First-principles data

B2 PdCu
functional: DFT (PBEsol)
lattice constant a: 2.962 Å
measured: a = 2.956 Å (CsCl type)